Computed values

Sr₂SnWO₆ (P-1) | r2SCAN meta-GGA | net magnetic moment 0.00 μB/atom
CaSO₄ (I-4) | r2SCAN meta-GGA | net magnetic moment 0.00 μB/atom
CuMgCrTe3 (R3m) | r2SCAN+rVV10 (remark: the magnetic order is undecided) | net magnetic moment 0.50 μB/atom
GeNb₂O₇ (I4/mcm) | r2SCAN+rVV10 | net magnetic moment 0.00 μB/atom
Bi₂TeSe₆ (P-1) | r2SCAN+rVV10 | net magnetic moment 0.00 μB/atom
Pb₂MgIrO₆ (C2/m) | HSE06 hybrid DFT (remark: the magnetic order is undecided) | net magnetic moment 0.00 μB/atom
Ti₅AlSb₂ (I4/mcm) | r2SCAN meta-GGA | net magnetic moment 0.00 μB/atom
Co₃Au (Pccm) | r2SCAN meta-GGA | net magnetic moment 1.45 μB/atom
TiVMnC (I4mm) | r2SCAN meta-GGA | net magnetic moment 0.08 μB/atom
CuCoAuSe₃ (P2/m) | r2SCAN+rVV10 | net magnetic moment 0.00 μB/atom
Ba₂NiPdO₅ (P2/m) | r2SCAN+U (remark: the magnetic order is undecided) | net magnetic moment 0.04 μB/atom
Li₂CaB₆Te₂ (Aea2) | r2SCAN+rVV10 | net magnetic moment 0.00 μB/atom
YBiCoS5 (P-1) | r2SCAN+rVV10 | net magnetic moment 0.00 μB/atom
MgGe2Se5 (C2) | r2SCAN+rVV10 | net magnetic moment 0.00 μB/atom
Ba₂Ag₂PbBi₂Te₄ (P-3m1) | r2SCAN+rVV10 | net magnetic moment 0.00 μB/atom
CuNbCO₅ (C2/m) | r2SCAN+rVV10 | net magnetic moment 0.00 μB/atom